rev-vdW-DF2 gives Mo(CO)6(ads) on H-precovered Mo(110) with an H areal density of 11.4 × 10^14 cm⁻² (cell cross-section 1.75 nm^2) a minimum Mo(ads)-Mo(surf) bond distance of 2.71 Å, a smallest bond length between C of the adsorbate and Mo of the surface of 2.02 Å, a smallest bond length between O of the adsorbate and Mo of the surface of 2.13 Å, a d_max(Mo-C) within the adsorbate of 2.44 Å and a d_max(C-O) within the adsorbate of 1.36 Å.